Simulation summary

We ran r²SCAN with a full core hole on an O atom (neighbours Ga at 1.81 Å (which has 5 O), Zn at 1.92 Å (4 O), Zn at 1.93 Å (4 O); 3.36 Å from the defect) at an O vacancy (charge 0; the missing O was bonded to 2 In and 1 Ga; nearest metals Ga at 1.2 Å, In at 1.8 Å, In at 2.6 Å, Ga at 3.3 Å and Zn at 3.6 Å) in amorphous InGaZnO4 of low density (5.53 g/cm³) (1 eV broadening, energy scale calibrated to ZnO's measured peak) (remark: such values missed their lab check; a learned potential made the glass) and found that its onset of the O K-edge absorption (where the cross-section reaches 0.25 Mb) is 532.77 eV, its centroid of the O K-edge absorption (over 528 to 548 eV) is 538.65 eV, its peak energy of the O K-edge absorption (1st of 2 peaks) is 535.1 eV and its peak energy of the O K-edge absorption (2nd of 2 peaks) is 537.6 eV.